Simulation summary

crystal & symmetry & functional & result \\
\hline
La3Zn4In4 & Immm & r2SCAN & average Bader volume per La atom 25.0 Å³; average Bader volume per Zn atom 21.8 Å³; average Bader volume per In atom 26.3 Å³ \\
Cs3KAs2O5 & Cm & r2SCAN & average Bader volume per Cs atom 37.0 Å³; average Bader volume per K atom 21.8 Å³; average Bader volume per As atom 23.9 Å³; average Bader volume per O atom 17.2 Å³ \\
Zn2VN3 & Cmc21 & r2SCAN & average Bader volume per Zn atom 10.4 Å³; average Bader volume per V atom 7.8 Å³; average Bader volume per N atom 13.4 Å³ \\
Ti2CuBi3 & P-4m2 & r2SCAN & average Bader volume per Ti atom 12.4 Å³; average Bader volume per Cu atom 16.6 Å³; average Bader volume per Bi atom 29.5 Å³ \\
Mg3Pd2Hg3 & P-62m & r2SCAN & average Bader volume per Mg atom 6.1 Å³; average Bader volume per Pd atom 25.9 Å³; average Bader volume per Hg atom 26.6 Å³ \\
Cs2InVBr6 & Fm-3m & r2SCAN+U+rVV10 & average Bader volume per Cs atom 40.9 Å³; average Bader volume per In atom 25.2 Å³; average Bader volume per V atom 10.4 Å³; average Bader volume per Br atom 38.4 Å³ \\
Hf4GePN2 & P-6m2 & r2SCAN & average Bader volume per Hf atom 12.8 Å³; average Bader volume per Ge atom 23.1 Å³; average Bader volume per P atom 20.3 Å³; average Bader volume per N atom 12.4 Å³ \\
C8H16 & P21/c & r2SCAN+rVV10 & average Bader volume per C atom 8.3 Å³; average Bader volume per H atom 6.8 Å³ \\